amorphous In-Ga-Zn oxide (In:Ga:Zn = 1:2:1), O atom (bonded to 1 In and 2 Ga; 3.46 Å from the defect) at an O vacancy holding two H (charge +2; as one H on metal and a hydroxyl; the missing O was bonded to 1 Ga and 3 Zn; nearest metals Zn at 1.8 Å, Zn at 1.9 Å, Zn at 2.1 Å, Ga at 2.4 Å and In at 3.4 Å)
functional: DFT (r2SCAN)
remark: not checked against measurements; a learned potential made the glass; without the cell's charged background, about 0.2 eV higher per unit of positive charge; with the core hole its sign may differ
initial-state O 1s core-level binding energy shift relative to the O average in the defect-free film: -0.09 eV
initial-state contribution to the O 1s binding energy shift, referenced to the same atom with no defect present: 0.10 eV

non-crystalline In–Ga–Zn oxide with [In]:[Ga]:[Zn] = 4:1:1, O atom (bonded to 1 In and 2 Ga; 3.27 Å from the defect) at an O vacancy (charge 0; the missing O was bonded to 1 In, 1 Ga and 2 Zn; nearest metals Ga at 1.6 Å, In at 1.7 Å, Zn at 2.4 Å, Zn at 2.5 Å and Zn at 3.5 Å)
functional: DFT (r2SCAN)
remark: not checked against measurements; a learned potential made the glass; with the core hole its sign may differ
initial-state O 1s core-level binding energy shift relative to the O average in the defect-free film: 0.51 eV
initial-state contribution to the O 1s binding energy shift, referenced to the same atom with no defect present: -0.05 eV

non-crystalline In–Ga–Zn oxide with [In]:[Ga]:[Zn] = 2:1:2, O atom (bonded to 1 In, 1 Ga and 1 Zn; 3.52 Å from the defect) at an O vacancy (charge +2; the missing O was bonded to 3 In; nearest metals In at 2.2 Å, In at 2.9 Å, In at 3.0 Å, Zn at 3.1 Å and Ga at 3.6 Å)
functional: DFT (r2SCAN)
remark: not checked against measurements; a learned potential made the glass; without the cell's charged background, about 0.2 eV higher per unit of positive charge; with the core hole its sign may differ
initial-state O 1s core-level binding energy shift relative to the O average in the defect-free film: 0.04 eV
initial-state contribution to the O 1s binding energy shift, referenced to the same atom with no defect present: 0.07 eV

non-crystalline In–Ga–Zn oxide with [In]:[Ga]:[Zn] = 1:1:4, O atom (bonded to 1 In and 3 Zn; 2.80 Å from the defect) at an O vacancy holding two H (charge 0; as two H on metals; the missing O was bonded to 4 Zn; nearest metals Zn at 1.9 Å, Zn at 2.0 Å, Zn at 2.1 Å, Zn at 2.1 Å and Zn at 3.7 Å)
functional: DFT (r2SCAN)
remark: not checked against measurements; a learned potential made the glass; includes a lasting rearrangement of the glass; with the core hole its sign may differ
initial-state O 1s core-level binding energy shift relative to the O average in the defect-free film: -0.26 eV
initial-state contribution to the O 1s binding energy shift, referenced to the same atom with no defect present: -0.10 eV